First-principles data

Ti substituting for Al at the coincidence interface of Al3Sc(111) with Ti-terminated TiN(111), one solute atom per 0.87 nm², matched at 1:4 surface cells, rotated by 0°, TiN strained by -3.4% and -3.4% by r²SCAN (remark: not checked against measurements; an idealized interface, with no sites tried inside the TiN) → E_seg at the most stable segregation site, relative to a substitutional site in bulk Al3Sc (negative if bound) -0.05 eV
Mn incorporated on an interfacial Al lattice site in a commensurate Al3Sc(111)/Ti(0001) heterostructure, one solute atom per 0.87 nm², matched at 1:4 surface cells, rotated by 0°, Ti strained by -1.6% and -1.6% by RPBE (remark: not checked against measurements; an idealized interface, with no sites tried inside the Ti) → E_seg at the most stable segregation site, relative to a substitutional site in bulk Al3Sc (negative if bound) 0.16 eV
Ta occupying a Sc site at the coincidence-site-lattice Σ3 (112)[1-10] symmetric tilt boundary in L1_2 Al3Sc, substituting on the most compressed Sc site, one solute atom per 1.64 nm² by r²SCAN (remark: not checked against measurements) → solute segregation energy, referenced to a substitutional site in bulk Al3Sc (negative values favour segregation) -0.69 eV
Co_Sc substitutional defect at the coincidence-site interface of Al3Sc(111) and Ta-terminated WC-structured TaN(0001), one solute atom per 0.87 nm², matched at 1:4 surface cells, rotated by 0°, TaN strained by -1.6% and -1.6% by GGA-PBEsol (remark: not checked against measurements; an idealized interface, with no sites tried inside the TaN) → E_seg at the most stable segregation site, relative to a substitutional site in bulk Al3Sc (negative if bound) -0.53 eV